Calculations on CaVN2 (P4/nmm) with r²SCAN yield a formation energy per atom of -1.30 eV per atom.